Simulation summary

Task: estimate the LDA result for W2Mg (Fd-3m).
Answer: volume 17.3 Å³/atom